Computed values

Formula; Symmetry; Method; Remark; Formation energy [eV per atom]; observed
AuAg2Sn; P-6m2; r2SCAN; doubtful: it includes the strain energy of another functional's geometry; 0.18; -
AlB2-type ZrB2; -; PBE; -; -1.03; formation enthalpy = -78 kcal/mol (single crystal, 298.15 K)